Calculated properties

substitutional Mn on the Al site at the Σ3 (112)[11̄0] symmetric tilt grain boundary of CsCl-type IrAl, substituting for Al 1.3 Å from the boundary plane, one solute atom per 0.88 nm²
functional: r²SCAN
remark: not checked against measurements
energy change on moving the solute from a substitutional site in bulk IrAl to the segregation site: -0.06 eV

Cu substitution for Ir at the coincidence-lattice interface between IrAl(110) and O-terminated α-quartz SiO₂(0001), substituting on the most compressed Ir site, one solute atom per 1.27 nm², matched at 10:6 surface cells, rotated by 0°, SiO2 strained by 1.4% and -0.6%
functional: r²SCAN
remark: not checked against measurements; an idealized interface, with no sites tried inside the SiO2; the partner has distorted; the host has moments that may be an artifact
energy change on moving the solute from a substitutional site in bulk IrAl to the segregation site: -0.56 eV